Calculated properties

* CsNaLi2Te2 (P4mm): TASK hole effective mass (harmonic mean over directions) 0.900 m_0
* Mg2AsPS6 (R3): MACE-MPA-0+D3(BJ) (machine-learned potential) E_f -0.76 eV atom⁻¹
* WAl (P4/nmm): hybrid DFT (HSE06) minimum optical phonon frequency ω_min at the Γ point (imaginary modes negative) 154.0 cm⁻¹
* AgTaCl6 (R-3), at 1.5 GPa: HISS (remark: without LO-TO splitting) maximum zone-center phonon frequency (no LO-TO splitting) 401 cm⁻¹
* BaCa2Sb2 (P-3m1): DFT-PBEsol Debye characteristic temperature from elastic data 204.7 K
* Zr3TaC2N2 (R-3m), -1.5% biaxial strain in the (0001) plane: DFT-PBEsol DOS within ~0.2 eV of EF 0.294 states/eV per atom, elastic strain energy 9.001 meV/atom, average in-plane normal stress (+ tensile, − compressive) -8.286 GPa
* KNa3Pt2H4 (P-4m2): DFT-PBEsol calculated minimum direct band gap 1.293 eV
* In3NAs2 (P3m1): SG4 minimum optical phonon frequency ω_min at the Γ point (imaginary modes negative) 22.68 cm⁻¹